Q: What does PBEsol at r²SCAN's lattice give for an aluminum dopant on an yttrium site in cubic yttrium(III) oxide (Ia-3) (q = 0, point group C2)?
A: The mean Al–O distance (defect Al to 4 O neighbours) is 1.891 Å.

Task: estimate the r2SCAN meta-GGA result for interstitial I in TiSi (Pnma) (I takes a site of Si and pushes that atom out, under 1 bar each of HI and H2, if no compound forms) (remark: not checked against measurements; the lowest interstitial has a host atom off its site, which may take a high barrier to reach; in the undisturbed crystal it would dissolve less, bind to vacancies much more strongly and perhaps move faster; the small cell strains the interstitial, raising its energy).
Answer: log10 of the iodine solubility (atoms per host atom) at 100 °C -119.0, log10 of the iodine solubility (atoms per host atom) at 400 °C -68.3 and log10 of the iodine solubility (atoms per host atom) at 800 °C -44.7

Task: estimate the DD-PBE0 on HSE06 geometries result for an aluminum dopant on a gallium site paired with a lithium dopant on a gallium site in beta-gallia (C2/m) (charge -1, spin 1/2, on the Ga site with 4 O at a mean 1.84 Å and the Ga site with 6 O at a mean 2.00 Å, about C1 symmetry, nucleus: Ga with 6 O at 1.92 to 2.09 Å, 2.01 Å from the atom with the most spin) (remark: the isotropic part lacks core polarization).
Answer: Fermi contact term for ⁶⁹Ga -67.2 MHz and b(⁶⁹Ga) (axial hf term, A∥ = a + 2b) -0.93 MHz

Q: What does ωB97X-D3(BJ) give for the gas-phase protolysis SiH3N(CH3)2 + CH3C(O)OH → SiH2(N(CH3)2)(OC(CH3)(O)) + H2?
A: The length of the new silicon–oxygen bond in the first reaction product is 1.71 Å, the Mayer's bond order for the new silicon-oxygen bond in the first-listed product is 1.02, the q<sub>Hirshfeld</sub>(Si) in product 1 is 0.42 e, the second-product H–H separation for the newly formed bond is 0.76 Å and the bond order (Mayer) of the H-H bond created in the second product is 1.00.

Task: estimate the DD-RSH-CAM result for an aluminum dopant on a zirconium site in tetragonal zirconium oxide (remark: this method missed its lab check).
Answer: highest stable charge state 3 e and minimum stable charge state -1 e

Q: What does BEEF-vdW on rev-vdW-DF2 geometries give for an ordered monolayer of the carboxylic acid C12H22O2 (R-COOH → RCOO* + ½ H2, R = undec-10-enyl) on bare Ta(110) (5.21 molecules per nm², 2 per cell) (remark: not checked against measurements; a carboxylate has bent over, and binds through its carbon too)?
A: The energy change per molecule on reaction of the gas with the uncoated surface (negative if energy is released) is -3.11 eV.

Q: What does G0W0@ωB97X-D3(BJ)//ωB97X-D3(BJ) give for gaseous WF5(NHMe) (name: pentafluoro(methylamido)tungsten) (remark: not checked against measurements)?
A: The E<sub>B</sub> of occupied level 7 (numbered from the HOMO, degenerate levels grouped) is 15.9 eV, the E<sub>B</sub> of occupied level 8 (numbered from the HOMO, degenerate levels grouped) is 16.0 eV, the E<sub>B</sub> of occupied level 9 (numbered from the HOMO, degenerate levels grouped) is 16.3 eV, the E<sub>B</sub> of occupied level 10 (numbered from the HOMO, degenerate levels grouped) is 16.3 eV, the E<sub>B</sub> of occupied level 11 (numbered from the HOMO, degenerate levels grouped) is 17.1 eV and the E<sub>B</sub> of occupied level 12 (numbered from the HOMO, degenerate levels grouped) is 17.3 eV.

Q: What does r2SCAN meta-GGA give for an extra Be atom in hydrogenated amorphous silicon nitride (SiN:H) with 20% H (charge +1, mean over cells' lowest sites) (remark: this method missed its lab check; the glass is a bond-switching model; an electronic state is unsure; the guest binds to a flaw of the glass in some cells)?
A: The nearest-neighbor distance of Be is 1.64 Å.

Task: estimate the DFT (PBEsol) result for the band of the antisymmetric N-H stretch of NH2 bonded to Hf (3 modes per cell) at the reacting site before the step N-H* + N-Hf(NH2)3* → (N)2Hf(NH2)2* + NH3 (earlier: HfCl4 binds at N-H and loses Cl as HCl, then NH3 replaces the grafted group's Cl with NH2, releasing HCl (three times)) on β-Si3N4(0001) with 6.0 NH2 and 6.0 NH per nm² (1.5 nm² cell) (remark: not checked against measurements; rough, from few k-points).
Answer: IR intensity per cell summed over both in-plane directions 2.6 km/mol

Task: estimate the r2SCAN meta-GGA result for a barium dopant on a hafnium site paired with a tantalum dopant on a hafnium site in monoclinic hafnium dioxide (most favourable atomic arrangement for each defect charge) (remark: not checked against measurements).
Answer: relaxation volume (charge state -2, electron reservoir at the VBM) 18.4 Å3 and Ω<sub>rel</sub> for q = -2 with E<sub>F</sub> at the conduction-band minimum 16.7 Å3

Task: estimate the r²SCAN on r²SCAN+rVV10 geometries result for an Al atom (in C4H10Al; bonded to 2 C, and to Ge of the surface) of reacted AlEt3 (split into C4H10Al (on Ge) and C2H5 (on Ge)) on bare Ge(100) in the p(2×2) buckled-dimer reconstruction (θ = 0.78 nm⁻²) (remark: other products may be lower).
Answer: ground-state partial charge on Al from Bader analysis 2.08 e, Bader charge on Al in the core-hole state, including the charge of the hole 1.47 e and Bader electrons gained by the adsorbate upon core-hole creation (overestimates the charge transfer) 1.03

Task: estimate the PBEsol (partly with r²SCAN force constants) + T-matrix and Boltzmann transport result for a phosphorus dopant on a zinc site in cubic zinc telluride (+1 charge state, excluding phonon scattering by free carriers) (remark: the same calculation in r2SCAN missed its lab check on dopants that give free carriers; the defect's scattering is probably a little low; from a small supercell, whose images affect the defect strongly).
Answer: lattice thermal conductivity (LTC) with 1 × 10^17 defects/cm^3 at T = 300 K 21.4 W/m·K, phonon heat conductivity for 1 × 10¹⁸ defects per cubic centimetre at 300 K 19.9 W/m·K, lattice thermal conductivity at 300 K for a defect concentration of 1 × 10¹⁹ cm⁻³ 14.2 W/m·K, phonon thermal conductivity at 300 K and a defect density of 1 × 10²⁰ cm⁻³ 7.58 W/m·K and lattice thermal conductivity κ<sub>L</sub> (300 K, 1e21 defects/cm³) 2.98 W/m·K

Q: What does a mean-field microkinetic model on RPBE//rev-vdW-DF2 (worse than guessing on published processes) give for thermal ALD of MoSi<sub>2</sub> on the Si-terminated (112) face of MoSi<sub>2</sub> in its tetragonal structure (MoO<sub>2</sub>Br<sub>2</sub> pulse then SiH<sub>4</sub> pulse) (doses: 10 Pa for 2 s then 100 Pa for 10 s, with 5 s purges) (remark: this model missed its lab check; some by-products' volatility is assumed; saturation is unsure, as dense layers rebuild the surface; no growth of MoSi2, with solid SiO2 favoured; that may be false, as this functional puts deposition too far uphill)?
A: The net number of Mo atoms deposited per unit area per cycle at 100 °C is 0.011 atoms/nm², the net number of Si atoms deposited per unit area per cycle at 100 °C is -0.0068 atoms/nm², the net number of Mo atoms deposited per unit area per cycle at 200 °C is 0.00 atoms/nm² and the net number of Si atoms deposited per unit area per cycle at 200 °C is 0.00 atoms/nm².

Q: What does r2SCAN meta-GGA give for an O atom (bonded to 3 In and 1 Ga; 2.90 Å from the defect) at interstitial H (charge +1; as a hydroxyl; nearest metals Ga at 2.3 Å, Ga at 2.4 Å, Ga at 2.7 Å, Ga at 2.8 Å and In at 2.9 Å) in amorphous In-Ga oxide (In:Ga = 1:1) (remark: such values missed their lab check; a learned potential made the glass)?
A: The nuclear quadrupole coupling constant C_Q of ¹⁷O is -1.86 MHz and the asymmetry parameter of the nuclear quadrupole interaction is 0.85.

Task: estimate the harmonic transition-state theory on optB88-vdW//rev-vdW-DF2 result for the reaction SiCl3CH2CHCH2* → SiCl2CH2CHCH2* + Cl* on Ni/Si-terminated NiSi(010) (axes b < a < c) (remark: the same calculation in rev-vdW-DF2 missed its lab check on barriers; the saddle is mainly another motion than the bond's breaking).
Answer: log10 of the rate constant of the forward reaction in s⁻¹ at 200 °C 6.9, log10 of the rate constant of the forward reaction in s⁻¹ at 300 °C 7.9, log10 of the rate constant of the forward reaction in s⁻¹ at 400 °C 8.5, log10 of the reverse rate constant in s⁻¹ at 300 °C, per site at unit coverages -1.1 and log10 of the reaction probability per incident gas molecule at 300 °C 0.0

Task: estimate the scalar-relativistic r²SCAN result for a neutral La atom interacting with a neutral Pb atom in vacuum (interaction energy as a fraction of the bare internuclear repulsion, lowest state identified) (remark: not checked against measurements).
Answer: screening function at an interatomic distance of 0.9 Å 0.00803, screening function at an interatomic distance of 1 Å 0.00569 and screening function at an interatomic distance of 1.1 Å 0.00406

Q: What does RPBE-D3(0) on r²SCAN+rVV10 geometries give for one H atom on a free-standing trigonal-prismatic (1H) MoS<sub>2</sub> monolayer with one upper-plane S atom exchanged for O (remark: r2SCAN+rVV10 missed the one such barrier measured; partly strain, at r2SCAN+rVV10's lattice constant)?
A: The transition-state energy for permeation relative to the free atom is 0.23 eV, the energy at the through-sheet transition state with respect to half a H<sub>2</sub> molecule is 2.52 eV and the transition-state energy for passing through, relative to an adatom on the pristine sheet is 0.92 eV.

Task: estimate the HSE06 hybrid DFT result for interstitial H near the interface of nitrided SiO2 on Si0.75Ge0.25(110) strained to Si (5.1 Å into the amorphous SiO2 from interface 2, bonded to 1 O at charge +1, bonded to 1 Si at charge -1) (remark: one site in one model; shallow levels aren't counted; its depth differs with its charge).
Answer: equilibrium trap charge state with the Fermi level at E<sub>v</sub> of Si<sub>0.75</sub>Ge<sub>0.25</sub> 1 e and charge state with the lowest formation energy for E<sub>F</sub> at the CBM of Si<sub>0.75</sub>Ge<sub>0.25</sub> -1 e

Q: What does PBEsol + harmonic transition-state theory on rescaled r²SCAN geometries and vibrations give for one additional O atom incorporated in an amorphous Ti<sub>35</sub>Si<sub>22</sub>N<sub>43</sub> matrix (average over simulation cells, without tunneling correction) (remark: not checked against measurements; mostly host atoms move at a saddle, so the prefactor is poor; a most stable site has a host atom moved to another place, and a lower one may have been missed; a site's energy may be too low, if the glass itself settled; a cell of the glass isn't fully settled; the settled glass's own saddles weren't calculated, which makes the barrier unsure; for H in metallic glasses such barriers are mostly above the measured ones; a learned potential made the glass; may be off by several orders of magnitude)?
A: The log₁₀[D(25 °C)/(m²/s)] is -45.1, the log₁₀[D(100 °C)/(m²/s)] is -37.3 and the log₁₀[D(400 °C)/(m²/s)] is -23.6.

Q: What does r2SCAN meta-GGA give for a Zn atom (bonded to 3 O; to 4 O without the defect; 1.90 Å from the defect) at an O vacancy with one H 3.8 Å away (charge -1; as H on metal; the missing O was bonded to 1 Ga and 2 Zn; the metals nearest to the vacant site are In at 1.6 Å, In at 1.8 Å, Zn at 1.9 Å, Zn at 3.5 Å and In at 3.6 Å) in amorphous 5:1:3 indium-gallium-zinc oxide (remark: not checked against measurements; a learned potential made the glass; it may ionize in a larger cell; metals trap two of the electrons, and in HSE06 such forms are almost never as stable as charge +1; without the cell's charged background, about 0.2 eV higher per unit of positive charge; with the core hole its sign may differ)?
A: The ΔE<sub>B</sub>(Zn 1s, initial state) with respect to the pristine-film Zn average is 0.46 eV and the defect-induced initial-state shift in the Zn 1s binding energy of the same atom is 0.77 eV.

Q: What does HSE06 hybrid DFT give for Co on Ga's site in InGaZnO4 (P2/m) (Ga and Zn ordered in rows, charge -1, spin 3/2, about Cs symmetry, nucleus: Ga with 5 O at 1.85 to 2.20 Å, 3.31 Å from the atom with the most spin, mean of 2 alike) (remark: the isotropic part lacks core polarization)?
A: The gallium-69 hyperfine parameter along the principal axis of weakest coupling is 6.49 MHz, the gallium-69 hyperfine parameter along the principal axis of second-strongest coupling is 7.37 MHz and the principal value of A(⁶⁹Ga) with the greatest magnitude is 8.52 MHz.

Q: What does rev-vdW-DF2 give for a bilayer of GaSe-type GaInS2 (S-Ga-In-S from the bottom) on ZrS2 in AbC AccA stacking (sites lettered from the bottom, anions in capitals, strained to a common lattice) (remark: not checked against measurements)?
A: The absolute VBM position (referenced to the vacuum above) is -6.695 eV and the vacuum-aligned CBM (top-side vacuum reference) is -5.815 eV.

Q: What does r2SCAN meta-GGA give for a Zn atom (with a share of the trapped electrons; neighbours O at 2.00, 2.01 and 2.03 Å; nearest metal Zn at 2.61 Å; 1.9 Å from the defect) at an O vacancy (charge 0; the missing O was bonded to 4 Zn; nearest metals Zn at 1.6 Å, Zn at 1.9 Å, Zn at 1.9 Å, Zn at 3.0 Å and In at 3.6 Å) in amorphous 1:1:4 indium-gallium-zinc oxide (remark: a learned potential made the glass)?
A: The change in atomic-sphere s occupancy Δn<sub>s</sub> (same atom, with the defect minus without) is 0.05.

Q: What does LC-ωPBE-D3(BJ)/SMD//B3LYP-D4 give for the breaking of the Ti-O bond by aqueous F⁻ in titanium silicate modeled as the cluster TiF<sub>3</sub>-OSi(OH)<sub>3</sub> (microsolvated by 3 additional H2O, etchant at 1 M, associative route (new group binds the metal first), not the lowest identified) (remark: this method missed its lab check; the vibrations don't confirm a saddle; the metal has fewer neighbors than in many solids, so may react far more easily than its film; the metal may hold too few waters; ωB97M-V's barriers on metals are below measured ones; forms with a further bridge, which can be much lower, were left out)?
A: The Gibbs free energy barrier at 25 °C (largest rise from the reactants or any preceding minimum) is 46.7 kJ mol⁻¹.

Q: What does r²SCAN on PBEsol geometries give for randomly placed Ti atoms on Al sites in IrAl (Pm-3m) (6.1 per 100 lattice sites, or 12% of the Al sites) (remark: a cell changed shape, which a film might not allow)?
A: The electronic density of states at the Fermi energy, N(E<sub>F</sub>) is 0.28 states/(eV atom).

Task: estimate the r²SCAN+rVV10 result for a single Au adatom on monolayer WSe2 under 1.5% of biaxial tension.
Answer: nearest-neighbour distance to Se at the saddle point for the most facile hop 2.47 Å, height above the topmost atom of the clean surface at the saddle point of the lowest-barrier hop 2.37 Å, atoms-in-molecules (AIM) charge at the saddle point of the minimum-barrier hop -0.16 e and abs(m<sub>s</sub>) of the adatom from Hirshfeld partitioning, saddle point of the lowest-barrier hop 0.66 Bohr magnetons

Q: What does PBEsol on r²SCAN geometries give for gold diffusion via vacancies in niobium disilicide (P6<sub>2</sub>22) (Si-site substitutional–vacancy pair, vacancy also on the Si site) (remark: not checked against measurements; activation energies built on it missed their lab check)?
A: The E<sub>m</sub> along [001] is 0.86 eV, the E<sub>m</sub> (3D), upper bound is 1.01 eV and the highest transition-state energy among the impurity hops, referenced to the ground-state impurity–vacancy complex is 0.70 eV.

Q: What does DFT (PBEsol) give for the band of the rock of CH3 bonded to Si (the 2nd highest in wavenumber of 3 such; 2 modes per cell) at the reacting site before the step O-SiMe3* + TiCl4 → O-TiCl3* + SiMe3Cl (earlier: SiMe3(NMe2) binds at O-H and loses NMe2 as HNMe2) on hydroxylated α-Al2O3(0001), with 15.3 bridging OH per nm² (1.4 nm² cell) (remark: not checked against measurements; rough, from few k-points)?
A: The IR intensity per cell summed over both in-plane directions is 430 km/mol.

Q: What does HSE06 on r²SCAN+rVV10 geometries give for AA-stacked bilayer 1T-CdCl<sub>2</sub> (site letters run upward through the stack, cations lowercase and anions uppercase) (remark: not checked against measurements)?
A: The E<sub>VBM</sub>(Γ) − E<sub>vac</sub> (top side) is -8.887 eV, the layer 1 character of the valence-band maximum (bottom layer = 1) is 50 %, the layer 2 character of the valence-band maximum (bottom layer = 1) is 50 %, the conduction band minimum at Γ relative to the top vacuum level is -3.670 eV, the proportion of the conduction-band-edge state localised in layer 1 from the bottom is 50 % and the proportion of the conduction-band-edge state localised in layer 2 from the bottom is 50 %.

Q: What does PBE0-D3(BJ)//ωB97X-D3(BJ) give for Hf(NH<sub>2</sub>)<sub>2</sub>Cl<sub>2</sub> + NH<sub>3</sub> → Hf(NH<sub>2</sub>)<sub>3</sub>Cl + HCl (gas-phase protonolysis) (remark: the same calculation in ωB97M-V missed its lab check on transition metals' reaction enthalpies)?
A: The Δ<sub>r</sub>H(298 K) is 95.3 kJ mol⁻¹.

Q: What does harmonic transition-state theory on rev-vdW-DF2 give for the reaction Al(CH3CH(CH2)CH3)I2* → AlI2* + CH3CH(CH2)CH3* on Al/Cu-terminated θ-CuAl2(101) (remark: this method missed its lab check on barriers)?
A: The log10 of the rate constant of the forward reaction in s⁻¹ at 200 °C is 4.9, the log10 of the rate constant of the forward reaction in s⁻¹ at 300 °C is 6.2, the log10 of the rate constant of the forward reaction in s⁻¹ at 400 °C is 7.1, the log10 of the reverse rate constant in s⁻¹ at 300 °C, per site at unit coverages is 9.0 and the log10 of the reaction probability per incident gas molecule at 300 °C is 0.0.

Q: What does r²SCAN+rVV10 give for polar orthorhombic (Pca21) ZrO2 with uncompensated vacancies on 3.12% of the O sites ((111) film at +2% biaxial strain, Zr32O62 cell, uniform polarization reversal with the polar and spacer layers swapping roles)?
A: The mean distance moved by the anions relative to the cations is 0.537 Å and the effective anion charge averaged over the switching path is -2.02 e.